Computed values

Q: What does r²SCAN+rVV10 give for a gain peak (mostly the rock of CH3 bonded to N; the 3rd highest in wavenumber of 4 such) in the infrared difference spectrum (after less before, reacting groups only, field normal to the surface, 20 cm-1 line width) of the step Hf(NMe2)4 → Hf(NMe2)3* + NMe2* on bare (10-10) surface of GaN (1.0 nm² cell) (remark: the product may have lower forms)?
A: The harmonic wavenumber is 1171 cm-1.

Q: What does GGA-PBEsol give for the band of the Si-O stretch of OH bonded to Si (mixed with the motion of the slab's own bonds; one mode per cell) at the reacting site before the step O-H* + O-Hf(OMe)3* → (O)2Hf(OMe)2* + MeOH (earlier: Hf(OMe)4 monomer binds at O-H and loses OMe as MeOH) on amorphous SiO2 with 4.1 OH/nm² (1.5 nm² cell) (remark: such values missed their lab check in r2SCAN+rVV10; one small patch, and a learned potential made the glass)?
A: The harmonic wavenumber is 931 cm-1.